Calculated properties

| formula | symmetry | system | method | remark | result |
|---|---|---|---|---|---|
| gaseous Hf(NMe2) | - | name: (dimethylamido)hafnium | ωB97X-D3(BJ) | - | zero-point energy 2.216 eV |
| a C dangling bond (backed by three Si, a C adatom over a second-layer C) with added H near the interface of SiO2 on the polar faces of 4H-SiC (model 2) | - | 0.4 Å into the amorphous SiO2 from interface 1, the Si face, (0001), of 4H-SiC against SiO2 | TASK | one site in one model; a lower structure may be missing; the defect moves or rebonds away from this site; the same calculation in HSE06 missed its lab check | transition level above valence band of 4H-SiC (+2/0) 0.34 eV |
| aqueous oxidation of the Si-Si bond of Si(OSiH3)(SiH3)(OH)-SiH3 (a cluster model of silicon with oxygen) by H2O2 | - | stepwise oxidation mechanism, 3 additional explicit waters, etchant concentration 1 mol/L | ωB97M-V/SMD//B3LYP-D4 | this method missed its lab check; the change with temperature is unreliable | Gibbs energy barrier at 80 °C (largest rise from the reactants or any minimum reached first) 107.3 kJ/mol; log10 of the Eyring rate per bond in s⁻¹ (80 °C, 1 mol/L of etchant) -3.0 |
| InGaZnO$_{4}$ quenched into the amorphous state at 3 K ps⁻¹ | - | O atom (bonded to 1 In and 3 Ga; 2.48 Å from the defect) at interstitial H (charge -1; as a hydroxyl; nearest metals Zn at 2.5 Å, Ga at 2.7 Å, Ga at 2.8 Å, Zn at 2.8 Å and In at 2.9 Å) | r2SCAN | such values missed their lab check; a learned potential made the glass; metals trap two of the electrons, and in HSE06 such forms are almost never as stable as charge +1 | quadrupole coupling C_Q of ¹⁷O -3.01 MHz; field-gradient asymmetry η 0.64 |
| gas-phase dissociation HfCp2(OMe) → HfCp2 + OCH3 | - | - | r2SCAN-D4//ωB97X-D3(BJ) | not checked against measurements; a ground state's spin is unsure | bond dissociation energy at 0 K 4.87 eV |
| surface-hydroxylated anatase TiO$_{2}$(001) (4.7 OH_t/nm²) | - | C atom (in C9H21O3Ti; bonded to 3 H and C; one of 6 alike) of the adsorbed product of the step O-H* + Ti(OiPr)4 → O-Ti(OiPr)3* + iPrOH, at a coverage of 0.78/nm² | PBEsol ΔSCF on r2SCAN+rVV10 geometries | its lab check passed, but had no case like this; the real surface's full reconstruction is left out; the product may have lower forms | core-level C 1s binding energy (from the vacuum level of the adsorbate-free surface, calibrated to one measured line) 289.74 eV |
| amorphous carbon-doped silicon oxide (SiCOH) with a methyl/Si molar ratio of unity (represented by Si$_{22}$C$_{22}$O$_{33}$H$_{66}$) | - | one N2 molecule, at the limiting aperture of a single model cell, centered 1.94 Å from the closest atom of the undeformed glass, with a nearest contact of 2.44 Å from diffusant N to network H | transition-state theory on r2SCAN+rVV10 | not checked against measurements; the glass is a bond-switching model; what the saddle joins is unconfirmed; a lower path may be missing; the top is approximate, as no saddle converged; uncertain by an order of magnitude or more; a real film may be far more permeable | log10 of the permeability in mol/(m s Pa) (that cell's, dilute gas, 25 °C) -18.6; log10 of the permeability in mol/(m s Pa) (that cell's, dilute gas, 200 °C) -17.1; log10 of the permeability in mol/(m s Pa) (that cell's, dilute gas, 400 °C) -16.2 |
| dipolar dissociation (DD) channel e⁻ + MgF$_{2}$ → F⁻ + [MgF]⁺ + e⁻ (gas phase) | - | - | PBE0-D3(BJ)//ωB97X-D3(BJ) | not checked against measurements | thermochemical threshold energy at 0 K 10.48 eV |
| bixbyite In2O3 | Ia-3 | Fe on In's site, charge +2, spin 3/2, on the In site with 6 O at a mean 2.18 Å, about S6 symmetry, nucleus: Fe with 6 O at 1.91 Å, part of the defect and with the most spin | PBEsol on HSE06 geometries | - | net spin on the atom (in its Voronoi cell) 2.418 electrons |
| [1$\bar{1}$0]-axis Σ11 (113) symmetric tilt CSL boundary with tantalum solute atoms in body-centred cubic molybdenum | - | substitutional (Mo replaced), solute loading 3.04 atoms per nm² | r2SCAN + Landauer transport | this method missed its lab check on pure metals' clean boundaries; may not be converged | specific resistance added to the clean boundary's -0.021 fΩ m²; specific resistance 0.837 fΩ m²; mean electron reflection probability 50.5 %; Landauer conductance per area 0.6036 ×10¹⁵ S/m² |
| one Cd atom on free-standing pristine monolayer 1H-WS2 | - | where it lands | r2SCAN+rVV10 | - | Bader charge of Cd 0.08 e; Hirshfeld moment of Cd 0.00 μB; net spin moment 0 μB; shortest Cd-S distance 3.47 Å |
| otherwise clean Si(001)-(2×1) surface | - | reaction SiH3* → SiH2* + H* (decomposition of an adsorbed fragment; the group's H moves to a surface Si atom that is bonded to its site, and its Si atom bonds to a surface Si atom that is bonded to its site) at neighbouring atoms of two dimers in one row (Si-SiH3 and Si-H), cell cross-section 2.36 nm² parallel to the surface | RPBE//r2SCAN+rVV10 | r2SCAN+rVV10 missed its lab check on barriers; a state with two lone dangling bonds may have a lower, spin-polarized form | activation barrier 0.58 eV; reverse barrier 0.55 eV |
| scission of IrH* into Ir* and H* on an IrAl(110) surface exposing both Al and Ir | - | - | r2SCAN+rVV10//rev-vdW-DF2 | this method puts whole depositions too far uphill | reaction energy (each species adsorbed separately) -0.11 eV |
| adsorbed layer of NH on Si-terminated Mo$_{5}$Si$_{3}$(110) | - | 1.01 nm² of surface per periodic cell | RPBE//rev-vdW-DF2 | not checked against measurements | mean formation energy per adsorbate (1.0 per nm², against NH3(g) and H2(g)) -0.40 eV; mean formation energy per adsorbate (4.0 per nm², against NH3(g) and H2(g)) -0.24 eV; mean formation energy per adsorbate (6.0 per nm², against NH3(g) and H2(g)) -0.16 eV; mean formation energy per adsorbate (8.0 per nm², against NH3(g) and H2(g)) -0.14 eV; mean formation energy per adsorbate (9.9 per nm², against NH3(g) and H2(g)) -0.02 eV |
| Ta-terminated rock-salt TaN(111) / hcp Ru(0001) junction | - | bottom layer named first, 3:4 surface-cell coincidence, residual strain ≤ 0.2%, close-packed rows at 30° to those of the preceding crystal | LAK + Landauer transport | the same calculation in r2SCAN missed its lab check on sharp joins of pure metals; an idealized interface | specific resistance 0.928 fΩ m²; mean electron reflection probability (incident from the lower TaN) 60.9 %; mean electron reflection probability (incident from the upper Ru) 60.8 %; Landauer conductance per area 0.6554 ×10¹⁵ S/m² |
| amorphous SiO$_{2}$ with 4.1×10¹⁴ OH/cm² | - | reaction C2F3O2* + H* → CF3COOH at a full inhibitor layer of CF3COOH (bound by CF3COOH + OH* → C2O2F3* + H2O; 3.4 per nm²), cell footprint 1.45 nm² | optB88-vdW//r2SCAN+rVV10 | r2SCAN+rVV10 missed its lab check on layers' densities and losses; one patch of a glass that a learned potential made; the adsorbed product is no minimum; the slab has a lower form | reaction energy (to the adsorbed products) 0.54 eV; desorption energy of the gaseous product 0.77 eV |
| borophosphosilicate glass (Si$_{28}$B$_{6}$P$_{4}$O$_{75}$, B:P:Si = 3:2:14) | - | reaction P-O + NH3 → P-NH2 + H-O of one molecule with one P-O bond, at one 1.58 Å bond picked for a low transition state and for a low product, with the attacked P bonded to 4 O, and the leaving O to 1 P and 1 Si at an angle of 122° to the bond | transition-state theory on r2SCAN+rVV10 | not checked against measurements; the glass is a bond-switching model; other bonds change too; no tunnelling or back reaction | log10 of the rate per bond in s⁻¹ (in equilibrium with the gas at 1 bar, 400 °C) -3.2; log10 of the rate per bond in s⁻¹ (in equilibrium with the gas at 1 bar, 900 °C) 0.3 |
| gaseous RuS2 | - | name: ruthenium disulfide | binary-encounter-Bethe (BEB) theory on Hartree-Fock orbitals with an ωB97M-V threshold | not checked against measurements; its ionization threshold is unsure; Hartree-Fock's electronic state may differ from DFT's; a ground state's spin is unsure | electron-impact ionization rate coefficient (Maxwellian electrons, kT = 2 eV) 5.1e-16 m³/s; electron-impact ionization rate coefficient (Maxwellian electrons, kT = 3 eV) 3.7e-15 m³/s; electron-impact ionization rate coefficient (Maxwellian electrons, kT = 5 eV) 2.1e-14 m³/s; electron-impact ionization rate coefficient (Maxwellian electrons, kT = 10 eV) 9.4e-14 m³/s |
| the gas-phase ion-pair formation e⁻ + ReOF → ReF⁺ + O⁻ + e⁻ | - | - | r2SCAN-D4//ωB97X-D3(BJ) | not checked against measurements | thermochemical threshold energy at 0 K 13.63 eV |
| Ti at the Rh(111)/β-Si$_{3}$N$_{4}$(0001) coincidence interface | - | 1.56 nm² of interface per solute atom, surface cell ratio 25:3, relative rotation 30°, residual Si$_{3}$N$_{4}$ strain 2% / 2% | r2SCAN | this method missed its lab check; an idealized interface, with no sites tried inside the Si3N4; the host has moments that may be an artifact; includes a transfer of charge that parted faces wouldn't have | Rice-Wang change in the work of separation per solute atom (negative if embrittling) (solute on the Si3N4 fracture surface) 1.90 eV; change in the work of separation per area (solute on the Si3N4 fracture surface) 0.19 J/m² |
| MoP | P$\bar{6}$m2, hexagonal | free-standing 0.8 nm thick (0001) film, conduction along [1$\bar{1}$00] at 300 K, ordered array of 5.5 nitrogen adatoms per nm² on the upper face of 5 atomic layers ending in molybdenum on both sides | RPBE on rescaled r2SCAN geometries | not checked against measurements | ballistic conductance per width 4.66 G₀/nm; ballistic conductance per cross-sectional area 0.451 ×10¹⁵ S/m²; ratio to the bulk's ballistic conductance per area 0.756; ratio to the bulk's conductivity (at the same constant relaxation time) 0.292 |
| one Cr atom on a free-standing pristine TaS$_{2}$ monolayer with the trigonal prismatic 1H structure | - | at the top of the penetration barrier | rev-vdW-DF2 | - | deformation energy of the sheet 4.30 eV |
| Cu | Fm$\bar{3}$m, cubic | adsorbed atomic Cl on the (111) surface, unreconstructed vicinal (557), step type: A (close-packed, square microfacet), terrace width: 12.4 Å, coverage: 1 Cl/7.6 Å of step | PBEsol | not checked against measurements | binding energy to the step (from its best terrace site to its best step site, positive if it gathers at steps) 0.31 eV; change in the step energy per length (on moving the Cl from the terrace to the step) -40 meV/Å; log10 of the ratio of its best step site's occupancy to its best terrace site's (dilute Boltzmann estimate at 25 °C) 5.2; log10 of the ratio of its best step site's occupancy to its best terrace site's (dilute Boltzmann estimate at 200 °C) 3.3; log10 of the ratio of its best step site's occupancy to its best terrace site's (dilute Boltzmann estimate at 400 °C) 2.3 |
| gas-phase ion-pair formation e⁻ + ZnEt2(PMe3) → ZnEt(PMe3)⁺ + C2H5⁻ + e⁻ | - | - | B2GP-PLYP-D3(BJ)//ωB97X-D3(BJ) | not checked against measurements | thermochemical threshold energy at 0 K 7.47 eV |
| the gas-phase ligand exchange Ru(C2H5)Cp(CO)2 + AlCl3 → Ru(C2H5)Cl(CO)2 + AlCpCl2 | - | - | r2SCAN-D4//ωB97X-D3(BJ) | not checked against measurements | transition-state enthalpy at 298 K (relative to the separated reactants, singlet path, step 1 of 2) 32.8 kJ/mol |
| W$_{2}$N | I4$_{1}$/amd, tetragonal | vacancy-assisted Ti migration, substitutional on the W site, paired with V_W | PBEsol on r2SCAN geometries | not checked against measurements; may be off by 1 eV or more, as the host rearranges round the W vacancy; the host's order may not be its lowest | solute-vacancy binding energy (positive if they attract) 1.33 eV |
| amorphous In-Zn oxide (In:Zn = 2:1) | - | O atom (neighbours In at 2.07 Å (which has 5 O), In at 2.12 Å (6 O), In at 2.14 Å (5 O), In at 2.45 Å (5 O); 2.38 Å from the defect) at an O vacancy holding one H (charge +1; as H on metal; the missing O was bonded to 3 In and 1 Zn; nearest metals Zn at 1.8 Å, In at 2.1 Å, In at 2.3 Å, In at 2.6 Å and In at 3.4 Å) | HSE06 on r2SCAN geometries | such values missed their lab check; a learned potential made the glass; the sign means little, as η is near 1 | quadrupole coupling C_Q of ¹⁷O -2.53 MHz; field-gradient asymmetry η 0.98 |
| clean β2(2×4) reconstruction of GaAs(001) | - | neutral Be atom on Ga's site, cell cross-section 2.55 nm² parallel to the surface | r2SCAN+rVV10 | a carrier lies partly on the slab's underside | mean length of the Be atom's bonds to the host (in the second atomic layer (a fourfold site)) 2.32 Å; mean length of the Be atom's bonds to the host (in the second atomic layer (a threefold site)) 2.21 Å; mean length of the Be atom's bonds to the host (in the fourth atomic layer) 2.27 Å; mean length of the Be atom's bonds to the host (in the sixth atomic layer) 2.26 Å |
| gaseous RhMe(CO)4 | - | name: tetracarbonyl(methyl)rhodium | ωB97M-V without VV10//ωB97X-D3(BJ) | - | dipole moment 0.53 D |
| interstitial H in non-crystalline In-Ga oxide of metal ratio In:Ga = 1:1 | - | mean of the values at the individual sites | HISS | a learned potential made the glass; not checked against measurements; some of its traps are shallow in r2SCAN, and may ionise in a larger cell | transition level below conduction band (+1/-1) -0.44 eV; transition level below conduction band (+1/-1, after any downhill hop at each charge) -0.44 eV |
| SiHN(CH$_{3}$)$_{2}$(a) → SiN(CH$_{3}$)$_{2}$(a) + H(a) on the Si-terminated (111) face of NiSi$_{2}$ | - | - | optB88-vdW//rev-vdW-DF2 | the same calculation in rev-vdW-DF2 missed its lab check | activation barrier from the adsorbed reactant 0.51 eV |
| Si-Ge oxidation reaction of SiH(GeH$_{3}$)(OH)-GeH$_{3}$ (a molecular model of SiGe) with aqueous peroxyacetic acid | - | stepwise oxidation mechanism, 3 additional explicit waters, etchant concentration 1 mol/L | ωB97M-V/SMD//B3LYP-D4 | this method missed its lab check; in ωB97M-V/SMD it lies below a neighboring minimum, so is no barrier from that side | Gibbs energy of the first transition state relative to the separated reactants (Si-O forms and 2 H transfers, 25 °C) 68.9 kJ/mol; Gibbs energy of the second transition state relative to the separated reactants (2 H transfers, 25 °C) 65.0 kJ/mol |